Computed values

compound & space group & system & theory & remark & effective energy of formation of the defect at low temperature, stoichiometric crystal [eV] \\
\hline
zirconium disilicide & Cmcm & native Zr interstitial (Zr$_{i}$) & r2SCAN + dilute-defect thermodynamics & not checked against measurements; a host atom left its site as it relaxed & 6.38 \\
IrAl & Pm-3m & native Al interstitial (Al$_{i}$) & PBEsol + dilute-defect thermodynamics & not checked against measurements; a host atom left its site as it relaxed; may not be converged with the cell's size; defects are too plentiful for the dilute model & 8.99 \\
CaSi & Cmcm & off-center Si on Ca's site & PBEsol + dilute-defect thermodynamics & not checked against measurements & 1.94 \\
rhodium aluminide & Pm-3m & vacant Rh site (Vac$_{Rh}$) & PBEsol + dilute-defect thermodynamics & not checked against measurements & 0.92 \\
yttrium monosilicide & Cmcm & native Y interstitial (Y$_{i}$) & RPBE + dilute-defect thermodynamics & not checked against measurements & 6.47 \\
Al$_5$W & P6$_3$22 & vacant Al site (Vac$_{Al}$), 2d Wyckoff site of Al & PBEsol + dilute-defect thermodynamics & not checked against measurements & 1.91 \\
Ni$_2$Al$_3$ & P-3m1 & native Al interstitial (Al$_{i}$) & PBEsol + dilute-defect thermodynamics & not checked against measurements & 0.62 \\
zirconium trialuminide & I4/mmm & Zr antisite on the Al site (Zr$_{Al}$), Wyckoff position 4c (Al), D0_23 phase & RPBE + dilute-defect thermodynamics & not checked against measurements & 2.51 \\
LuSi & Cmcm & off-center Si on Lu's site & RPBE + dilute-defect thermodynamics & not checked against measurements & 2.46 \\
Al$_2$Ca & Fd-3m & native Ca interstitial (Ca$_{i}$), displacing one Al atom from its lattice site & r2SCAN + dilute-defect thermodynamics & not checked against measurements & 4.51 \\
Pt$_2$Al$_3$ & P-3m1 & Pt antisite on the Al site (Pt$_{Al}$), Al site with multiplicity 1 and Wyckoff letter a & RPBE + dilute-defect thermodynamics & not checked against measurements & 2.63 \\
Al$_2$Y & Fd-3m & Y antisite on the Al site (Y$_{Al}$) & r2SCAN + dilute-defect thermodynamics & not checked against measurements & 2.10 \\